Calculated properties

According to LDA, Cu$_{2}$InSeS$_{2}$(010) (Cc, monoclinic) (11.6 Å thin film) has a work function Φ of 5.62 eV.